crystal, case, method, remark, out-of-plane IR intensity per cell [km/mol]
H-passivated Si(111) surface with one H bonded to each top-layer Si, "band of the skeletal bend at N bonded to two C and Hf (mixed with the skeletal bend at Hf bonded to three N and Si; 3 modes per cell) at the reacting site after the step Si-H* + Hf(NEtMe)4 → Si-Hf(NEtMe)3* + HNEtMe, cell covering 1.2 square nanometres", rev-vdW-DF2, not checked against measurements; the product may have lower forms, 7.6
(101)-oriented alpha-cristobalite SiO2 with 4.9 Q3 Si-OH surface sites per nm², "band of the antisymmetric deformation of CH3 bonded to Si (2 modes per cell) at the reacting site after the step O-H* + SiMe2(NMe2)2 → O-SiMe(NMe2)2* + CH4, cell covering 1.6 square nanometres", rev-vdW-DF2, not checked against measurements; the product may have lower forms, 2.6